Computed values

HSE predicts that Ru3Co2 [I4/mmm] (+2.4% uniaxial strain along [001]) (remark: doubtful: the cells may be in different spin or electronic states, so their differences needn't come from the stated change) has a net magnetization of 1.22 μ_B/atom. PET-OMAD-S (machine-learned potential) predicts that Cu7Cd [Fm-3m] has an isotropic aggregate VP of 4.641 km/s, a polycrystalline shear wave velocity of 2.262 km/s and a Debye temperature ΘD from the average sound velocity of 327.0 K. r²SCAN+D3(BJ) gives C11H17NO3 [P1] (-0.75% uniaxial strain along [001]) (remark: doubtful) a me* of 4.87 m0. PET-MAD-S 1.6 (machine-learned potential) predicts that AuBGeS4 [I-4] (on the lattice of AgBGeS4) has an isotropic shear modulus μ (Hill approximation) of 22.36 GPa, a Hill-averaged Young's modulus of 60.08 GPa, an elastic constant C11 of 96.30 GPa, an elastic constant C12 of 45.57 GPa, an elastic constant C13 of 52.97 GPa and an elastic constant C33 of 81.20 GPa. GGA-PBEsol predicts that K3InF6 [I4/m] has a me* of 0.60 m0. SG4 gives Zr2GeC MAX phase [P63/mmc] an electronic DOS in a window of about ±0.2 eV centered on the Fermi energy of 0.347 states/eV per atom. MS-B86bl gives Rb2LiMnH6 [P-3m1] a calculated band gap of 0.86 eV. r²SCAN gives Li2PtH6 (lithium hexahydridoplatinate(IV)) [Fm-3m] an average volume per atom of 8.2 Å3/atom.